Simulation summary

formula  space group  system  functional  remark  result
Ti2Pd9Al  P4/mmm  aluminum-site tin (SnAl), site fraction 1/4  DFT (r2SCAN)  -  density of states within about 0.4 eV of the Fermi level 0.387 states/eV per atom
Ti3V2Al  Cmmm  -  hybrid DFT (HSE06)  doubtful: it relaxed to a cell whose proportions differ from the given one's by over 8%  density of states within about 0.4 eV of the Fermi level 0.890 states/eV per atom; highest zone-centre vibration of the computed cell 332.1 cm⁻¹; energy of mixing from V5Al and Ti5Al in the Cmmm structure 73.17 meV/atom